{"formula": "NiRuIn2", "sg": "P4/mmm", "xc": "r²SCAN", "absorption of a small sphere in water (400 to 700 nm) [μm²/μm³]": 21, "absorption of a small sphere in water (700 to 1350 nm) [μm²/μm³]": 6.0}
{"formula": "RhPd5", "sg": "P4/mmm", "xc": "r²SCAN", "absorption of a small sphere in water (400 to 700 nm) [μm²/μm³]": 13, "absorption of a small sphere in water (700 to 1350 nm) [μm²/μm³]": 2.7}